formula, space group, method, ΔE_f [eV per atom]
Al2TeS4, C2/m, r2SCAN+D3(BJ)-ATM+SOC, -0.90
barium vanadium oxide Ba2VO4, I4/mmm, optB86b-vdW, -2.96